According to DFT-PBEsol, magnesite (MgCO3) [R-3c] has a shear modulus (Hill average) of 67.17 GPa, a Young's modulus (Hill average) of 168.3 GPa, an elastic constant C11 of 257.0 GPa, an elastic constant C12 of 76.32 GPa and an elastic constant C13 of 60.77 GPa. In experiments on MgCO3 (R-3c), the shear modulus is 68 GPa (magnesite), the Young's modulus is 169.7 GPa (magnesite), the C11 is 259 GPa (magnesite), the C12 is 75.6 GPa (magnesite) and the C13 is 58.8 GPa (magnesite, 298 K).